freestanding HfO2 membrane with (001) faces and 6 cation layers, derived from the antipolar orthorhombic Pbca polymorph, indexed on a 10.0 × 5.2 × 5.0 Å cell, bare, doped with 1 La for Hf and 1 interstitial H per 52 Å² cell, dopants in the middle layers by one-shot HSE06 on r2SCAN+rVV10 orbitals and geometries (remark: not checked against measurements; includes a rearrangement of a face) => solution energy with chemical potentials set by H2O, hexagonal La2O3 and monoclinic HfO2 0.504 eV per La
Pca2_1 Hf0.5Zr0.5O2 (111) slab in vacuum (6 cation layers), polar axis c, Hf and Zr in alternate planes, with 1 × (OH⁻ added on the positive face and H⁺ added on the negative face), doped with 2 La for Hf and 1 O vacancy per 45 Å² cell, dopants in the outermost cation layer at the polarization's negative face by PBEsol on r2SCAN+rVV10 geometries (remark: not checked against measurements) => dopant solution energy (source: hexagonal La2O3, sink: monoclinic HfO2) -0.742 eV per La